Simulation summary

Q: What does RPBE//rev-vdW-DF2 give for the elementary step HCOOH* ⟶ HCOO* + H* on a Ru(0001) surface precovered with 4-isopropyltoluene at 0.6 nm⁻² (1.59 nm² cell, cymene: p-cymene) (remark: any barrier to entering the layer is left out)?
A: The transition-state energy relative to the gas-phase reactant is 0.25 eV.

Task: estimate the rev-vdW-DF2 result for the surface reaction N2H4(ads) → 2 NH2(ads) on Mo(110) with 2.3 preadsorbed acetylacetonate ligands per nm² (1.75 nm² cell, acac: acetylacetonate) (remark: this method missed its lab check on clean surfaces' barriers; the layer has a lower arrangement that the search missed; any barrier to entering the layer is left out).
Answer: transition-state energy relative to the gas-phase reactant -1.33 eV